Calculated properties

Calculations on the metathesis reaction RuH3(O)F + SiH4 → RuH4(O) + SiH3F in the gas phase with ωB97X-D3(BJ) yield a separation between the Si and H atoms of the second reactant's reacting bond of 1.48 angstrom, a Mayer's bond order for the reacting silicon-hydrogen bond in the second-listed reactant of 0.96 and a Hirshfeld charge on Si in the second reactant of 0.29 e.
With ωB97M-V/SMD//B3LYP-D4, we obtain for hydrolysis of the Si–O bond in the SiO2 cluster model Si(OH)F2-OSiH3 by H2O in aqueous solution (associative pathway in pure water, 4 extra explicit H2O) (remark: this method missed its lab check) a Gibbs energy change ΔG for forming the prereaction complex from the separated reactants at 25 °C of 19.2 kJ/mol, an activation free energy from the separated reactants to the first transition state (Si–O bond formation) at 25 °C of 31.0 kJ/mol, a G_rel of the 1st intermediate (adduct, T = 25 °C, referenced to separated reactants) of 20.6 kJ/mol, a ΔG of TS2 vs. separated reactants (H transfer, 25 °C) of 28.9 kJ/mol, a Gibbs free energy of the second intermediate (adduct) relative to the separated reactants at 25 °C of 21.2 kJ/mol and a Gibbs energy ΔG of transition state 3 (hydrogen transfer step) with respect to infinitely separated reactants at 25 °C of 43.7 kJ/mol.
Calculations on the Mo_{i}-V_{Co} associate in cobalt disilicide (Fm-3m) (in a hole beside the vacant site) with RPBE (remark: not checked against measurements) yield a formation energy relative to that of off-center Mo on Co's site of -0.33 eV, an E_f − E_f,min for Mo sites, Co-rich limit bounded by zero native defect formation energy of 1.20 eV, an E_f − E_f,min for Mo sites, Si-rich limit bounded by zero native defect formation energy of 0.29 eV and a relative formation energy of Mo (most stable site = 0) at chemical potentials midway between the two limits of 0.75 eV.
Calculations on a Hf_{Zn} center in B4 zinc monoxide (in the q = +2 charge state) with HSE06 (partly with r2SCAN force constants) + T-matrix (remark: not checked against measurements; the defect's scattering is probably a little low; a charged defect's resonance can depend on the cell's size; the change in the bonds probably reaches beyond the atoms calculated) yield a lowest frequency of resonant phonon scattering, identified from phase shifts, sharp or broad of 1.6 THz.
Calculations on an O atom (neighbours In at 2.08 Å (which has 5 O), In at 2.22 Å (5 O), In at 2.25 Å (5 O), In at 2.36 Å (6 O)) in a-InGaZnO (In:Ga:Zn = 10:1:1) (quenched structure 5, no defects, broadening of 1 eV, energy axis shifted so the ZnO peak matches experiment) with LAK with a full core hole on r2SCAN geometries (remark: not checked against measurements; a learned potential made the glass) yield an O K-edge XAS peak cross-section (1st of 3 peaks) of 1.12 Mb, an absolute height of the 2nd of 3 peaks in the oxygen K-edge absorption spectrum of 0.79 Mb and an O K-edge absorption cross section at the 3rd of 3 peaks of 0.55 Mb.
Calculations on Zn_Mo at the (112)[1-10] symmetric tilt grain boundary in C11b MoSi2 (areal solute density 1/0.82 nm⁻²) with r2SCAN meta-GGA (remark: not checked against measurements) yield an E_seg^FS (substitutional in bulk MoSi2 → lowest-energy site on either fracture surface, negative = bound) of -3.22 eV.
With LC-ωPBE-D3(BJ)/SMD//B3LYP-D4, we obtain for the aqueous cleavage of the Si-N bond of SiF3-N(CH3)2 (a cluster model of SiCN) by F⁻ (3 further explicit waters, etchant at 1 mol/L, associative path) (remark: this method missed its lab check; in ωB97M-V/SMD it lies below a neighboring minimum, so is no barrier from that side) an activation free energy from the separated reactants to the first transition state (Si–F bond formation) at 25 °C of 42.0 kJ/mol, a ΔG‡(TS2) with respect to the separated reactants for Si–O bond formation at 25 °C of 18.1 kJ/mol and a Gibbs free energy of TS3 (3 H transfers) relative to the separated reactants at 25 °C of 16.3 kJ/mol.
Calculations on the reaction O-H* + ZrCp(NMe2)3 → O-Zr(C5H5)(NMe2)2* + HNMe2 (first ligand exchange) on hydroxylated monoclinic ZrO2(-111) with 2.3 terminal OH, 2.3 bridging OH and 2.3 H2O per nm² (lateral cell area of 1.33 nm²) with r2SCAN+rVV10 yield a Bader charge of the reacting H atom at the transition state of 0.63 e, a Bader charge of the reacting Zr atom at the transition state of 2.31 e and a Bader charge of the reacting N atom at the transition state of -1.24 e.